Formula  Method  Result
Ta_Ru in Ru(0001) (site depth 2.1 Å)  rev-vdW-DF2  height of Ta above the clean surface's top atoms -2.00 Å; displacement of Ta from the lattice site 0.06 Å; distance from Ta to the nearest Ru 2.61 Å; Bader charge of Ta 1.29 e; largest displacement of a host atom 0.08 Å
Ta-substituted Cu(100) (one host atom replaced in the top layer)  rev-vdW-DF2  height of Ta above the clean surface's top atoms 0.13 Å; displacement of Ta from the lattice site 0.13 Å; distance from Ta to the nearest Cu 2.59 Å; Bader charge of Ta 0.87 e; largest displacement of a host atom 0.07 Å
Ta in place of one Si atom 4.5 Å below the Si-terminated hexagonal MoSi2(10-11) surface  rev-vdW-DF2  height of Ta above the clean surface's top atoms -4.51 Å; displacement of Ta from the lattice site 0.08 Å; distance from Ta to the nearest Mo 2.64 Å; distance from Ta to the nearest Si 2.67 Å; Bader charge of Ta 0.84 e; largest displacement of a host atom 0.14 Å
single Ta_Si defect 0.4 Å beneath the Si-terminated NbSi2(10-12) surface  rev-vdW-DF2  height of Ta above the clean surface's top atoms -0.09 Å; displacement of Ta from the lattice site 0.44 Å; distance from Ta to the nearest Si 2.58 Å; distance from Ta to the nearest Nb 2.70 Å; Bader charge of Ta 0.39 e; largest displacement of a host atom 0.83 Å
Ta_Ru defect 2.2 Å beneath the CsCl-type RuSi(110) surface with mixed Ru/Si termination  rev-vdW-DF2  height of Ta above the clean surface's top atoms -1.83 Å; displacement of Ta from the lattice site 0.38 Å; distance from Ta to the nearest Ru 2.51 Å; distance from Ta to the nearest Si 2.67 Å; Bader charge of Ta 1.10 e; largest displacement of a host atom 0.46 Å